ωB97M-V//r2SCAN+rVV10 predicts that the reaction Hf(NMe2)2* + F* + Ga(NMe2)3(g) → Hf(NMe2)3* + GaF(NMe2)2(g) at a top Hf atom (originally bonded to 5 F and 1 O) on amorphous HfO2 with 6.7 F per nm² (1.19 nm² cell) (remark: not checked against measurements; one patch of a glass that a learned potential made; the surface is metastable, as it has a lower form) has an energy change on ligand uptake of 0.60 eV.
ωB97M-V//r2SCAN+rVV10 predicts that the reaction Al(C2H5)* + F* + Zn(C2H5)2(g) → Al(C2H5)2* + ZnF(C2H5)(g) at the added Al atom (originally bonded to 5 F) on α-AlF3(01-12) with one added AlF3 unit (1.92 nm² cell) (remark: not checked against measurements; a state may be metastable) has an energy change on ligand uptake of 1.09 eV.
r2SCAN+rVV10 gives the reaction Al* + F* + CH3OH(g) → Al(OCH3)* + HF(g) at a top Al atom (originally bonded to 2 O and 2 F) on a-Al2O3 surface, F surface density 7.2 nm⁻² (periodic surface cell, 1.11 nm² in area) (remark: not checked against measurements; one patch of a glass that a learned potential made; the surface is metastable, as it has a lower form) an energy change on ligand uptake of 0.09 eV.
r2SCAN+rVV10 gives the reaction Hf(OCH3)* + CH3OH(g) → Hf(OCH3)2* + H* (on O) at a top Hf atom (originally bonded to 6 O) on adsorbate-free m-HfO2(-111) (periodic surface cell, 1.31 nm² in area) (remark: not checked against measurements) an energy change on ligand uptake of -1.66 eV.
r2SCAN+rVV10 gives the reaction Hf(py)* + pyridine(g) → Hf(py)2* (py = pyridine) at a top Hf atom (originally bonded to 6 F) on glassy HfF4 (periodic surface cell, 1.39 nm² in area) (remark: not checked against measurements; a state may be metastable; one site of one small amorphous model) an energy change on ligand uptake of -1.03 eV.
RPBE//r2SCAN+rVV10 gives the reaction Ga* + F* + SiBr4(g) → GaBr* + SiFBr3(g) at a top Ga atom (originally bonded to 3 F and 2 O) on fluorinated β-Ga2O3(010), with 11.6 F per nm² (1.37 nm² cell) (remark: not checked against measurements; the surface is metastable, as it has a lower form) an energy change on ligand uptake of -0.85 eV.
rev-vdW-DF2//r2SCAN+rVV10 gives the reaction Zr(C2H5)3* + F* + C2H6(g) → Zr(C2H5)4* + HF(g) at a top Zr atom (originally bonded to 6 F) on β-ZrF4(100) (1.54 nm² cell) (remark: not checked against measurements) an energy change on ligand uptake of 3.80 eV.
RPBE//r2SCAN+rVV10 predicts that the reaction Zn* + F* + CH4(g) → Zn(CH3)* + HF(g) at a top Zn atom (originally bonded to 4 F and 1 O) on fluorinated (10-10) facet of wurtzite-phase ZnO carrying 11.9 F per square nanometre (periodic surface cell, 1.34 nm² in area) (remark: not checked against measurements; the surface is metastable, as it has a lower form) has an energy change on ligand uptake of 1.26 eV.
RPBE//r2SCAN+rVV10 predicts that the reaction GaI2* + F* + SiI4(g) → GaI3* + SiFI3(g) at a top Ga atom (originally bonded to 5 F) on GaF3(01-12) surface at its five-coordinated site (periodic surface cell, 2.01 nm² in area) (remark: not checked against measurements; a state may be metastable) has an energy change on ligand uptake of -0.91 eV.